First-principles data

## orthorhombic Ta₂NbW₃ (Cmmm, orthorhombic), +2% biaxial strain in the (001) plane
PBEsol results
V/N: 16.8 A^3/atom